α-cristobalite SiO2(101) surface with 4.9 single silanol groups per nm², surface O atom (bonded to Si, and to Ru of the adsorbate; 0.5 Å below the adsorbate-free surface's top heavy atom) beside the adsorbed product of the step O-Ru(C5H5)(CO)2* + H2O → O-Ru(OH)(CO)2* + CpH (earlier: RuCpEt(CO)2 binds at O-H and loses Et as C2H6), 0.61 nm⁻² coverage; PBEsol ΔSCF on r2SCAN+rVV10 geometries (remark: its lab check passed, but had no case like this; the product may have lower forms); core-level O 1s binding energy (from the vacuum level of the adsorbate-free surface, calibrated to one measured line) 536.48 eV; core-level O 1s binding-energy shift (relative to the substrate's own line) -1.47 eV